Computed values

Compound  Symmetry  Method  Result
Ag<sub>4</sub>NiY<sub>5</sub>  No. 123  r2SCAN  DOS at the Fermi level 0.63 per eV per atom
Zr<sub>2</sub>Sc  No. 63  r2SCAN  average Sc Bader charge 1.13 e; average Zr Bader charge -0.57 e